Simulation summary

Mo in Im3̄m, cubic, Mg_Mo-C_i pair, 108-site supercell, 3.50 Å apart, sharing 2 host neighbours, C beside 6 Mo / r2SCAN (remark: not checked against measurements; the interaction reaches far, so further shells and periodic images may matter) / E_bind (> 0 attractive, < 0 repulsive): 0.245 eV